Simulation summary

Ru$_{65}$Al$_{35}$ with an amorphous structure (liquid-quenched, without atomic vibrations) was studied in r2SCAN + Kubo-Greenwood on PBEsol geometries (remark: this method missed its lab check on glasses; a learned potential made the glass), where its residual resistivity equals 157 μΩ cm.
Within DD-r2SCAN, Si on the N site neighboring O incorporated on the N sublattice in beta-N$_4$Si$_3$ (most stable configuration of each charge state) (remark: not checked against measurements) is found to have a transition level above valence band (-1/-2) of 5.07 eV, a pressure coefficient of the transition level's height above the valence band (-1/-2) of -1 meV/GPa and a pressure coefficient of the transition level's depth below the conduction band (-1/-2) of 15 meV/GPa.
An O atom (neighbours In at 2.12 Å (which has 4 O), In at 2.23 Å (4 O), In at 2.25 Å (6 O), In at 2.33 Å (6 O); 2.53 Å from the defect) at an O vacancy (charge +1; the missing O was bonded to 3 In and 1 Zn; nearest metals In at 1.7 Å, Zn at 2.4 Å, In at 2.7 Å, In at 2.9 Å and In at 2.9 Å) in amorphous In-Zn-O with In:Zn = 5:1 was studied in LAK on r2SCAN geometries (remark: not checked against measurements; a learned potential made the glass; it may ionize in a larger cell; this form is never the stable one in HSE06), where its isotropic ¹⁷O hyperfine coupling equals -67.7 MHz, its principal ¹⁷O hyperfine value (smallest in size) equals -58.9 MHz, its principal ¹⁷O hyperfine value (middle in size) equals -59.2 MHz and its principal ¹⁷O hyperfine value (largest in size) equals -85.1 MHz.
Within hybrid DFT (HSE06), a Pt interstitial in alpha-quartz O$_2$Si (μ$_{tot}$(q = 0) = 0 μB, μ$_{tot}$(q = -1) = 1 μB) (remark: one charge is never the lowest (negative U)) is found to have a transition level above valence band (0/-1) of 6.44 eV and a transition level below conduction band (0/-1) of 1.39 eV.